An Al atom (bonded to 3 O at 1.73 to 1.88 Å; 1.6 Å from the defect's centre; 1.1 Å into the amorphous Al2O3 from the interface) at an O vacancy (charge 0; 1.2 Å into the amorphous Al2O3 from the interface) in a stack of amorphous Al₂O₃/amorphous SiO₂ heterostructure was studied in r²SCAN ΔSCF on HSE06 geometries (remark: atoms' shifts narrowly missed their lab check; one small model of the interface; the frozen core made Al's shifts 12% off in test molecules), where its core-level Al 2p binding-energy shift (relative to the same atom without the defect) equals -1.24 eV.
MoOCl4 adsorbed on a full inhibitor layer of trimethoxy(propyl)silane (bound by Si(nPr)(OMe)3 + H* → SiC5H13O2* + CH4O; 2.8 per nm²) on a-SiO₂ (4.1 OH/nm²) (1.45 nm² cell, gas at 10 Pa) was studied in transition-state theory on r²SCAN+rVV10 (remark: not checked against measurements; one patch of a glass that a learned potential made; the slab has a lower form; with estimated vibrations), where its log10 of the equilibrium fractional coverage by the intact molecule, ignoring reactions (400 °C) equals -9.6.
Bis(ethylbenzene)molybdenum adsorbed on a full inhibitor layer of ethanol (bound by EtOH → C2H5O* + ½ H2; 6.7 per nm²), less one molecule per cell, on pristine TiN(100) (1.78 nm² cell) was studied in transition-state theory on rev-vdW-DF2//r²SCAN+rVV10 (remark: not checked against measurements; with estimated vibrations), where its Arrhenius activation energy of molecular desorption (250 °C) equals 0.62 eV, its log10 of the rate constant of molecular desorption in s⁻¹ (150 °C) equals 11.0 and its log10 of the rate constant of molecular desorption in s⁻¹ (250 °C) equals 12.5.
the N-transfer step from adsorbed NCCN to the Ir(211) surface, NCCN* → CCN* + N* was studied in rev-vdW-DF2 (remark: this method missed its lab check), where its activation barrier from the adsorbed reactant equals 0.55 eV.